Computed values

ordered CuSb0.5As0.5 (space group Amm2)
functional: DFT-r2SCAN
450 nm reflectance: 55 %
550 nm reflectance: 63 %
633 nm reflectance: 63 %
650 nm reflectance: 64 %

Mg2Ag5Zn2 (space group P-6m2)
functional: DFT-r2SCAN
450 nm reflectance: 66 %
550 nm reflectance: 79 %
633 nm reflectance: 81 %
650 nm reflectance: 81 %

PdCuAu2 (space group Fm-3m)
functional: DFT-r2SCAN
450 nm reflectance: 52 %
550 nm reflectance: 60 %
633 nm reflectance: 64 %
650 nm reflectance: 64 %

CaMg2Pt2 (space group P4/mbm)
functional: DFT-r2SCAN
450 nm reflectance: 46 %
550 nm reflectance: 57 %
633 nm reflectance: 63 %
650 nm reflectance: 64 %

Zr2Nb2Ru (space group I4/mmm)
functional: DFT-r2SCAN
450 nm reflectance: 56 %
550 nm reflectance: 58 %
633 nm reflectance: 59 %
650 nm reflectance: 59 %

YPd4Sn3 (space group Pm)
functional: DFT-r2SCAN
450 nm reflectance: 49 %
550 nm reflectance: 57 %
633 nm reflectance: 62 %
650 nm reflectance: 63 %

Ca2AuSn (space group Amm2)
functional: DFT-r2SCAN
450 nm reflectance: 49 %
550 nm reflectance: 46 %
633 nm reflectance: 52 %
650 nm reflectance: 53 %

Mg3ZrZn4 (space group P4/mmm)
functional: DFT-r2SCAN
450 nm reflectance: 57 %
550 nm reflectance: 56 %
633 nm reflectance: 60 %
650 nm reflectance: 60 %

Ba3Pd2Ag4 (space group C2/m)
functional: DFT-r2SCAN
450 nm reflectance: 42 %
550 nm reflectance: 46 %
633 nm reflectance: 49 %
650 nm reflectance: 49 %

Sr2InN (space group Cmcm)
functional: r²SCAN+rVV10
450 nm reflectance: 44 %
550 nm reflectance: 36 %
633 nm reflectance: 42 %
650 nm reflectance: 43 %

Mg6IrPt5 (space group Cmmm)
functional: DFT-r2SCAN
450 nm reflectance: 59 %
550 nm reflectance: 64 %
633 nm reflectance: 67 %
650 nm reflectance: 68 %

ZrTa2B6 (space group P6/mmm)
functional: DFT-r2SCAN
450 nm reflectance: 48 %
550 nm reflectance: 62 %
633 nm reflectance: 67 %
650 nm reflectance: 68 %